| compound | theory | remark | result |
|---|---|---|---|
| BaTiO<sub>3</sub>(110) [P4mm]/CuInSe<sub>2</sub>(110) [I-42d] interface | r2SCAN+rVV10 | - | work of separation 1.05 J/m²; shortest distance across 2.25 Å; interface dipole -1.30 eV |
| PdSi(101) [Pnma]/NaBr(100) [Fm-3m] interface, fit 2 | r2SCAN+rVV10 | this method failed a lab check: work of separation | work of separation 0.480 J/m² |
| P63/mmc MnAs(10-10) on F-43m ZnS(100) | r2SCAN+rVV10 | this method failed a lab check: work of separation | work of separation 1.16 J/m² |
| V<sub>3</sub>B<sub>4</sub>(001) [Immm]/BaSnO<sub>3</sub>(110) [Pm-3m] interface, fit 3 | r2SCAN+rVV10 | this method failed a lab check: work of separation | work of separation 3.07 J/m² |
| LaSn<sub>3</sub>(111) [Pm-3m]/BN(0001) [P6<sub>3</sub>/mmc] interface | r2SCAN+rVV10 | this method failed a lab check: work of separation | work of separation 0.357 J/m² |
| La<sub>2</sub>BiO<sub>2</sub>(103) [I4/mmm]/Rb<sub>2</sub>Te(110) [Fm-3m] interface | r2SCAN+rVV10 | this method failed a lab check: work of separation | work of separation 0.468 J/m² |
| HoTl(100) [Pm-3m]/ZrN(100) [Fm-3m] interface | r2SCAN+rVV10 | - | work of separation 2.40 J/m²; shortest distance across 2.49 Å; contact potential 1.28 eV |
| R-3m PtCoO2(0001) on I4/mcm W5Si3(110) | r2SCAN+rVV10 | - | work of separation 6.65 J/m²; shortest distance across 2.45 Å; contact potential 0.673 eV |
| Pnma CaZrO3(010) on P63/mmc CuScO2(11-20) | r2SCAN+rVV10 | - | work of separation 1.80 J/m²; shortest distance across 2.08 Å; interface dipole 0.0800 eV |
| C2/m NbAs2(001) on P63mc GaN(10-10) | r2SCAN+rVV10 | this method failed a lab check: work of separation | work of separation 2.16 J/m² |
| P63/mmc Re(10-10) on P63/mmc ZrNi3(10-10), fit 3 | r2SCAN+rVV10 | - | work of separation 5.75 J/m²; shortest distance across 2.59 Å; contact potential -0.0790 eV |
| P63/mmc Mg(0001) on Im-3m Cr(111) | r2SCAN+rVV10 | - | work of separation 2.34 J/m²; shortest distance across 2.60 Å; contact potential 0.115 eV |
| TaS<sub>2</sub>(0001) [P6<sub>3</sub>/mmc]/Cu(111) [Fm-3m] interface | r2SCAN+rVV10 | - | work of separation 1.65 J/m²; shortest distance across 2.21 Å; contact potential 1.20 eV |
| P63mc BeO(0001)B on P63/mmc WS2(0001), fit 2 | r2SCAN+rVV10 | - | work of separation 0.571 J/m²; shortest distance across 2.29 Å; interface dipole 0.371 eV |
| MgSiN<sub>2</sub>(010) [Pna2<sub>1</sub>]/BN(100) [F-43m] interface, fit 2 | r2SCAN+rVV10 | - | work of separation 4.70 J/m²; shortest distance across 1.42 Å; interface dipole -0.689 eV |
| KF(100) [Fm-3m]/MgSc<sub>2</sub>S<sub>4</sub>(100) [Fd-3m] interface | r2SCAN+rVV10 | - | work of separation 0.445 J/m²; shortest distance across 1.95 Å; interface dipole -2.63 eV |
| P42/mnm RuO2(110) on Fm-3m SrO(100) | r2SCAN+rVV10 | this method failed a lab check: work of separation | work of separation 0.907 J/m² |
| CaCN<sub>2</sub>(11-20) [R-3m]/SrCN<sub>2</sub>(01-12) [R-3m] interface | r2SCAN+rVV10 | - | work of separation 0.617 J/m²; shortest distance across 2.50 Å; interface dipole 0.294 eV |
| Im-3m W(100) on P42/mnm CoGa3(100) | r2SCAN+rVV10 | - | work of separation 4.55 J/m²; shortest distance across 2.41 Å |
| MgSiN<sub>2</sub>(010) [Pna2<sub>1</sub>]/B(01-12) [R-3m] interface | r2SCAN+rVV10 | - | work of separation 4.45 J/m²; shortest distance across 1.52 Å; interface dipole -1.56 eV |
| NaI(100) [Fm-3m]/ZnTe(110) [F-43m] interface | r2SCAN+rVV10 | - | work of separation 0.156 J/m²; shortest distance across 3.03 Å; interface dipole -0.520 eV |
| ScAl<sub>3</sub>(100) [Pm-3m]/NaBr(100) [Fm-3m] interface | r2SCAN+rVV10 | this method failed a lab check: work of separation | work of separation 0.763 J/m² |
| MgS(100) [Fm-3m]/AlInP<sub>2</sub>(100) [P-4m2] [zincblende (110)] interface, fit 2 | r2SCAN+rVV10 | - | work of separation 0.414 J/m²; shortest distance across 2.37 Å; interface dipole -1.54 eV |
| P-3m1 HfS2(0001) on P-3m1 SnS2(0001) | r2SCAN+rVV10 | - | work of separation 0.275 J/m²; shortest distance across 3.71 Å; interface dipole -0.0468 eV |